DFT results

A neutral copper vacancy (next to 4 Au and 8 Cu) in AuCu₄ (space group #71) (35-atom cell, Cu-rich) was studied in PBEsol, where its defect formation energy equals 0.91 eV.
Within rev-vdW-DF2, a neutral gallium vacancy (5-fold site) in SrRhGa₃ (space group #107) (25-atom cell, from the pure elements) (remark: doubtful: it includes the strain energy of another functional's geometry) is found to have a defect formation energy of 1.59 eV.
A neutral vanadium vacancy (next to 1 Co and 7 Mn) in V₂Mn₃CoSi₂ (space group #160) (32-atom cell, from the pure elements) was studied in PBEsol, where its defect formation energy equals 3.37 eV.
A neutral zirconium-on-tantalum antisite defect in ScZrTaO₆ (space group #102) (36-atom cell, from the pure elements) was studied in vdW-DF-cx (remark: doubtful: it includes the strain energy of another functional's geometry), where its defect formation energy equals 1.00 eV.
A neutral carbon vacancy (next to 6 Nb) in Nb₅WC₂N₄ (space group #156) (48-atom cell, from the pure elements) was studied in r2SCAN, where its defect formation energy equals 2.11 eV.
Within r2SCAN, a neutral indium vacancy in InAlAsSb (space group #31) (32-atom cell, from the pure elements) is found to have a defect formation energy of 3.71 eV.
A neutral B vacancy (3-fold site) in Mn3AlB4 (space group Pmmm) (32-atom cell, from the pure elements) was studied in PET-OMat-S (machine-learned potential), where its defect formation energy equals 0.33 eV.
A neutral native aluminum interstitial in MnPt₂Al₄ (space group #166) (28-atom cell, from the pure elements) was studied in MACE-MPA-0 (machine-learned potential), where its defect formation energy equals 1.46 eV.
A neutral arsenic vacancy in BaTiNiAs₂ (space group #119) (25-atom cell, from the pure elements) was studied in r²SCAN+rVV10, where its defect formation energy equals 3.82 eV.
A neutral molybdenum vacancy in Mo₃Ni (space group #223) (32-atom cell, Mo-rich) was studied in HSE06 (remark: doubtful: it includes the strain energy of another functional's geometry), where its defect formation energy equals 2.96 eV.
A neutral native titanium interstitial in TiNbAlN (space group #187) (32-atom cell, from the pure elements) was studied in r2SCAN, where its defect formation energy equals 3.85 eV.
A neutral native ruthenium interstitial in Y₃Ru₃Zn₈ (space group #12) (28-atom cell, from the pure elements) was studied in PBEsol, where its defect formation energy equals 1.04 eV.
Within HSE06, a neutral interstitial hydrogen atom in Cu₃Al (space group #194) (24-atom cell, Al-rich) (remark: doubtful: it includes the strain energy of another functional's geometry) is found to have a defect formation energy of 0.57 eV.
Within PBEsol, a neutral Pd vacancy in MnPd2O6 (space group P-31m) (27-atom cell, from the pure elements) (remark: doubtful: it includes the strain energy of another functional's geometry) is found to have a defect formation energy of 3.63 eV.
A neutral zirconium-on-titanium antisite defect (site 3 of 3) in ZrTiN₂ (space group #99) (48-atom cell, from the pure elements) was studied in PBEsol, where its defect formation energy equals -0.18 eV.
A neutral native nitrogen interstitial in TiHf₅C₅N (space group #10) (24-atom cell, from the pure elements) was studied in HSE06 (remark: doubtful: it includes the strain energy of another functional's geometry), where its defect formation energy equals 3.42 eV.
A neutral copper vacancy (4-fold site) in Sr₂Cu₃Se₂O₂ (space group #139) (36-atom cell, from the pure elements) was studied in PBEsol (remark: doubtful: a missing or small moment may come from starting with too little spin, or none), where its defect formation energy equals 0.59 eV.
Within r2SCAN, a neutral Ti-on-Nb antisite (next to 1 C and 5 N) in Ti3Nb2CN4 (space group I4mm) (50-atom cell, from the pure elements) is found to have a defect formation energy of -1.57 eV.
A neutral cadmium vacancy (site 1 of 3) in Cd₃Zn₂S₄Te (space group #44) (30-atom cell, from the pure elements) was studied in r²SCAN+D4+SOC (remark: doubtful: it includes the strain energy of another functional's geometry), where its defect formation energy equals 2.42 eV.
Within PET-OMAD-S (machine-learned potential), a neutral Pd vacancy (site 2 of 3) in Ba2Pd4ZnIn3 (space group C222) (30-atom cell, from the pure elements) is found to have a defect formation energy of 0.97 eV.
A neutral sulfur vacancy (site 2 of 8) in Hf₅S₈Se₂ (space group #156) (45-atom cell, from the pure elements) was studied in PBEsol (remark: doubtful: it includes the strain energy of another functional's geometry), where its defect formation energy equals 3.87 eV.
Within r2SCAN, a neutral germanium vacancy (site 2 of 5) in Si₆Ge₅Sn (space group #6) (24-atom cell, from the pure elements) is found to have a defect formation energy of 1.91 eV.
Within HSE06, a neutral mercury-on-zinc antisite defect (site 2 of 5) in Hg₃Zn₅S₈ (space group #6) (32-atom cell, from the pure elements) (remark: doubtful: it includes the strain energy of another functional's geometry) is found to have a defect formation energy of 1.51 eV.
Within r2SCAN, a neutral calcium-on-platinum antisite defect (13-fold site) in Ba₂CaPt₇B₂ (space group #12) (36-atom cell, from the pure elements) is found to have a defect formation energy of 1.92 eV.